monoclinic HfO2 in P21/c, Se on O's site, charge -1, spin 1/2, on the O site with 3 Hf at a mean 2.08 Å, about C1 symmetry, nucleus: Hf with 7 O at 2.04 to 2.26 Å, 6.71 Å from the atom with the most spin
functional: hybrid DFT (HSE06)
remark: hardly checked against measurements for such a metal; the orbital term is left out, and may be large; the isotropic part lacks core polarization
principal ¹⁷⁷Hf hyperfine value (smallest in size): 6.92 MHz
principal ¹⁷⁷Hf hyperfine value (middle in size): 6.98 MHz
principal ¹⁷⁷Hf hyperfine value (largest in size): 7.18 MHz

α-cristobalite SiO2(101) with 4.9 single silanols per nm², band of the Si-O stretch of OH bonded to Hf and Si (one mode per cell) at the reacting site before the step O-HfCl3* + MeNH2 → O-HfCl2(NHMe)* + HCl (earlier: HfCl4 binds at O-H and loses Cl as HCl), 1.6 nm² cell
functional: r2SCAN+rVV10
remark: such values missed their lab check in r2SCAN+rVV10; less sure, as it couples to atoms that were held
harmonic wavenumber: 829 cm-1
harmonic wavenumber with D in place of H: 809 cm-1